Crystal & Space group & Case & Functional & Result \\
\hline
orthorhombic NiMnGe & Pnma & - & HSE06 & average DOS within approximately ±0.4 eV of the Fermi level 0.339 states/eV per atom; near-E_F spin polarization -6.31 %; highest spin moment of any atom 3.979 Bohr magnetons \\
NiPd3Si2Ge2 & Pm & - & r2SCAN & average DOS within approximately ±0.4 eV of the Fermi level 0.289 states/eV per atom; mixing energy relative to Pd3NiGe4 and Pd3NiSi4 in the Pm structure 12.89 meV/atom \\
Ni7B3 & P63mc & neutral Ni vacancy defect (site 3 of 3), cell size N_atoms = 40 & r2SCAN & average DOS within approximately ±0.4 eV of the Fermi level 0.556 states/eV per atom \\
Ir9Ti2Sc & P4/mmm & - & BLYP & average DOS within approximately ±0.4 eV of the Fermi level 0.841 states/eV per atom \\
ScZrIrAg & F-43m & - & MS-PBEl & average DOS within approximately ±0.4 eV of the Fermi level 0.699 states/eV per atom \\
NbTiZr2N4 & P-6m2 & neutral Zr on the Nb site, cell size N_atoms = 72 & HSE06 & average DOS within approximately ±0.4 eV of the Fermi level 0.295 states/eV per atom \\
Ga2ZrMg & P4/mmm & neutral Ga vacancy defect, cell size N_atoms = 32 & PBEsol & average DOS within approximately ±0.4 eV of the Fermi level 0.332 states/eV per atom \\
hexagonal gallium monotelluride & P63/mmc & Ir replacing Te, 1 of 16 replaced & rVV10 & average DOS within approximately ±0.4 eV of the Fermi level 0.189 states/eV per atom \\
CoTiGe & Pnma & Ga replacing Ge, 1 of 8 replaced & LDA & average DOS within approximately ±0.4 eV of the Fermi level 0.759 states/eV per atom \\
CoPt3 & Pm-3m & Bi substituting for Pt, 1 in 24 & LDA & average DOS within approximately ±0.4 eV of the Fermi level 1.372 states/eV per atom; near-E_F spin polarization -44.56 %; total spin moment m_s of the cell 19.64 Bohr magnetons; highest spin moment of any atom 1.757 Bohr magnetons \\
AuIn2 & Fm-3m & Bi substituting for In, 1 in 16 & HSE06 & average DOS within approximately ±0.4 eV of the Fermi level 0.306 states/eV per atom \\
CsCl-type RuTi & - & Na replacing Ti, 3.7% Na doping & rMS-RPBEl & average DOS within approximately ±0.4 eV of the Fermi level 0.259 states/eV per atom \\